DFT results

compound & space group & system & functional & result & measured \\
\hline
2H-aluminum phosphide & - & - & HSE03 & calculated smallest direct gap 2.967 eV & AlP (cubic, F-43m): smallest direct gap 3.6 eV (4.2 K, at Γ point) \\
Mn2TiSnO6 & R3 & on the lattice of Mn2ZrSnO6 & HSE & calculated smallest direct gap 2.868 eV; largest on-site spin moment 4.571 Bohr magnetons & - \\
NaLi7O4 & P-43m & - & GW (G0W0 from PBE) & calculated smallest direct gap 6.705 eV & - \\
SnGe2N4 & R3m & - & GGA-PBEsol & calculated smallest direct gap 1.006 eV & - \\
monoclinic ZnSiO3 (zinc metasilicate) & C2/m & +3% uniaxial strain along [010] & PBE0@PBE & calculated smallest direct gap 5.330 eV & - \\
LiCa2ReO6 & Fm-3m & - & GGA-PBE & calculated smallest direct gap 1.803 eV & - \\
Li2ZrN2 & P-3m1 & -1.5% uniaxial strain along [11-20] & HSE06@PBE & calculated smallest direct gap 3.585 eV & - \\
orthorhombic InB2AlP4 & Amm2 & - & GGA-PBE & calculated smallest direct gap 0.414 eV & - \\
wurtzite zinc sulfide & - & +2.25% uniaxial strain along [0001], other dimensions held & HSE06@PBE & calculated smallest direct gap 3.267 eV & unstrained ZnS (2H, P63mc): band gap 3.91 eV (2 K, gap at Gamma) \\
tetragonal BaFCl & P4/nmm & -1.5% biaxial strain in the (100) plane & GW (G0W0 from PBE) & calculated smallest direct gap 7.885 eV & - \\
zinc-blende cadmium telluride & - & +1% uniaxial strain along [111] & GW (G0W0 from PBE) & calculated smallest direct gap 1.404 eV & unstrained CdTe (sphalerite, F-43m): band gap 1.5 eV (at Γ) \\
monoclinic ordered Sn0.5Ge0.5Te & Cm & +2.4% shear strain between [001] and [010] & HSE & calculated smallest direct gap 0.521 eV & - \\
InGaSSe & R3m & - & PBE+D3(BJ) & calculated smallest direct gap 0.764 eV & - \\
trigonal TiO2 (titanium dioxide) & P3221 & -2.4% biaxial strain in the (11-20) plane & HSE & calculated smallest direct gap 5.238 eV & unstrained TiO2 (anatase, I41/amd): smallest direct gap 3.5 eV \\
rhombohedral In2Ga2P3As & R3m & +1.5% uniaxial strain along [0001] & rSCAN & calculated smallest direct gap 0.498 eV & - \\
cubic MgO (magnesium oxide) & Fm-3m & at 1.5 GPa & PBE0@PBE & calculated smallest direct gap 7.405 eV & MgO (Fm-3m) at ambient pressure: band gap 7.83 eV \\
hexagonal LiInO2 (lithium indium oxide) & P63/mmc & - & PBE0 & calculated smallest direct gap 3.856 eV & - \\
cubic Na6Se2O8FCl & Fm-3m & on the lattice of Na6S2O8FCl & HSE & calculated smallest direct gap 6.104 eV & - \\
rhombohedral PbB2GeO6 & R-3 & +1.5% biaxial strain in the (0001) plane & LDA & calculated smallest direct gap 3.988 eV & - \\
anatase HfO2 & I41/amd & - & HSE06@PBE & calculated smallest direct gap 6.559 eV & HfO2 (phase not stated): smallest direct gap 5.9 eV \\
Sc2InGaO6 & R3 & +3% uniaxial strain along [1-100], other dimensions held & LDA & calculated smallest direct gap 2.973 eV & - \\
monoclinic gallium oxide & - & +2.4% biaxial strain in the (001) plane & HSE06@PBE & calculated smallest direct gap 3.616 eV & unstrained Ga2O3 (β, C2/m): smallest direct gap 4.9 eV (ARPES) \\
galena (lead sulfide) & Fm-3m & - & GGA-PBEsol & calculated smallest direct gap 0.386 eV & smallest direct gap 0.41 eV (rocksalt, 300 K) \\
trigonal Al4TeSe2S & P3m1 & +0.8% uniaxial strain along [1-100] & HSE06@PBE & calculated smallest direct gap 1.911 eV & - \\
trigonal AlB3N2P2 & P3m1 & - & TPSS & calculated smallest direct gap 1.024 eV & - \\
tetragonal PbTiO3 & P4mm & - & GW (G0W0 from PBEsol) & calculated smallest direct gap 4.614 eV & - \\
rhombohedral barium titanate & R3m & +1.6% biaxial strain in the (0001) plane, other dimensions held & HSE & calculated smallest direct gap 4.696 eV & unstrained BaTiO3 (tetragonal, P4mm): smallest direct gap 3.05 eV (single crystal, 298 K, from k^2 extrapolation, optical absorption edge) \\
rhombohedral Zn2HfGeO6 & R3 & - & WC & calculated smallest direct gap 3.021 eV & - \\
monoclinic CdZn2O3 & Cm & +0.75% uniaxial strain along [100] & PBE+D3 & calculated smallest direct gap 0.376 eV & - \\
monoclinic Sn3GeSi2N8 & Pm & +2% biaxial strain in the (100) plane, other dimensions held & HSE06@PBE & calculated smallest direct gap 2.062 eV & - \\
tetragonal Mg2CdZnO4 & P4/mmm & - & AM05 & calculated smallest direct gap 2.190 eV & - \\
MgCdGa2Al2O8 & Imm2 & -2% uniaxial strain along [100] & MS2 & calculated smallest direct gap 3.026 eV & - \\